Calculated properties

[LDA] Mo2C (Pbcn), (001) surface, 7.8 Å film (remark: doubtful: it includes the strain energy of another functional's geometry): surface energy = 3.76 J/m2
[PBEsol] SnSi2CGe2 (Imm2), (100) surface, 5.4 Å film: surface energy = 0.76 J/m2
[SevenNet-l3i5+D3(BJ) (machine-learned potential)] AlAs2Ga3P2(010) surface (Cm, monoclinic), t_film = 7.9 Å: surface energy = 0.96 J/m2
[PBEsol] Li2AuAlAs2 (lithium gold aluminum arsenide) (R3m, rhombohedral), (11-20) surface plane, t_film = 4.3 Å: surface energy = 0.39 J/m2
[PBEsol] WMo2 (Fmmm), (010) surface, 6.7 Å film: surface energy = 3.32 J/m2
[PET-OMat-S (machine-learned potential)] TiNbO4 (I-4m2), (100) surface, 5.9 Å film: surface energy = 0.60 J/m2
[LDA] PtNiSi2 (platinum nickel silicide) (Pmn2_1, orthorhombic), (100) surface plane, t_film = 5.3 Å (remark: doubtful: it includes the strain energy of another functional's geometry): surface energy = 2.08 J/m2
[MACE-MPA-0 (machine-learned potential)] Ru-Ni-Al compound Ru2NiAl3 (Cmmm, orthorhombic), (100) surface plane, t_film = 8.2 Å: surface energy = 2.26 J/m2
[MACE-MPA-0 (machine-learned potential)] CdClNZn(11-20) surface (R3m, rhombohedral), t_film = 6.9 Å: surface energy = 0.27 J/m2
[CHGNet 0.3.0 (machine-learned potential)] corundum-type In2O3(0001) surface, t_film = 4.9 Å: surface energy = 0.76 J/m2
[PET-OMAD-S (machine-learned potential)] Ge2Si2TaW(100) surface (C2/m, monoclinic), t_film = 16.4 Å: surface energy = 1.78 J/m2
[PBEsol] NaTaO3 (sodium tantalum oxide) (Cmcm, orthorhombic), (100) surface plane, t_film = 3.6 Å (remark: doubtful: it includes the strain energy of another functional's geometry): surface energy = 0.41 J/m2
[rSCAN] GaAs (gallium arsenide) (R-3m, rhombohedral), (0001) surface plane, t_film = 13.3 Å: surface energy = 1.30 J/m2; vs expt.: GaAs (F-43m): surface energy 0.76 J/m² (single crystal, (110) face, double cantilever beam)
[LDA] NiAs-type CuSn(10-10) surface, t_film = 3.6 Å (remark: doubtful: it includes the strain energy of another functional's geometry): surface energy = 0.98 J/m2
[PBE] TiS (titanium sulfide) (P-6m2, hexagonal), (11-20) surface plane, t_film = 11.2 Å (remark: doubtful: it includes the strain energy of another functional's geometry): surface energy = 1.73 J/m2
[PBE] CrB-type GeY(010) surface (Cmcm, orthorhombic), t_film = 10.8 Å: surface energy = 0.94 J/m2
[vdW-DF-C09] NiSi (nickel silicide) (Pmmn, orthorhombic), (100) surface plane, t_film = 5.9 Å (remark: doubtful: it includes the strain energy of another functional's geometry): surface energy = 2.12 J/m2
[PBE] alpha-Zr (P63/mmc), (0001) surface, 10.3 Å film: surface energy = 1.62 J/m2; vs expt.: Zr (α (hcp), P63/mmc): mean surface energy 1.9 J/m²
[SevenNet-0 (machine-learned potential)] GeSbTi(100) surface (P4/nmm, tetragonal), t_film = 5.5 Å: surface energy = 1.01 J/m2
[RPBE] Zr-Ta-Mo compound ZrTaMo (Cmmm, orthorhombic), (010) surface plane, t_film = 13.9 Å (remark: doubtful: it includes the strain energy of another functional's geometry): surface energy = 1.67 J/m2
[PBEsol] YScIn2N4 (yttrium scandium indium nitride) (R-3m, rhombohedral), (11-20) surface plane, t_film = 8.3 Å: surface energy = 2.08 J/m2
[PBEsol] GaAlO3 (R3c), (11-20) surface, 9.8 Å film: surface energy = 1.82 J/m2
[PBEsol] L10 NiFe (P4/mmm), (110) surface, 5.2 Å film: surface energy = 2.75 J/m2
[PBEsol] TiCoSi (titanium cobalt silicide) (Pnma, orthorhombic), (001) surface plane, t_film = 13.8 Å (remark: doubtful: it includes the strain energy of another functional's geometry): surface energy = 2.98 J/m2
[PET-OMAD-S (machine-learned potential)] Bi2Li2SSe3(100) surface (Imm2, orthorhombic), t_film = 14.0 Å: surface energy = 0.27 J/m2
[PET-MAD-S 1.6 (machine-learned potential)] Co-Ni-Al compound CoNi2Al3 (P-3m1, trigonal), (10-10) surface plane, t_film = 7.0 Å: surface energy = 2.22 J/m2
[BKS (force field)] O2Si(110) surface (I-4, tetragonal), t_film = 18.5 Å (remark: doubtful): surface energy = 2.47 J/m2; vs expt.: O2Si (phase not stated): mean surface energy 0.2577 J/m² (powder, filler surface in air, sum of dispersion and polar components, gravimetric wetting measurement)
[r2SCAN] AsGaIn2P2(010) surface (Imm2, orthorhombic), t_film = 18.3 Å (remark: doubtful: it includes the strain energy of another functional's geometry): surface energy = 0.76 J/m2
[revPBE] Ni-Al compound NiAl4 (I4/m, tetragonal), (001) surface plane, t_film = 3.9 Å (remark: doubtful: it includes the strain energy of another functional's geometry): surface energy = 0.88 J/m2
[SCAN] CGe2Si5(100) surface (I-4, tetragonal), t_film = 10.5 Å (remark: doubtful: it includes the strain energy of another functional's geometry): surface energy = 1.64 J/m2
[PBEsol] Na-Tl compound NaTl (Fd-3m, cubic), (001) surface plane, t_film = 7.5 Å: surface energy = 0.43 J/m2
[r2SCAN] Zr4CN3 (C2/m), (010) surface, 8.0 Å film (remark: doubtful: it includes the strain energy of another functional's geometry): surface energy = 2.82 J/m2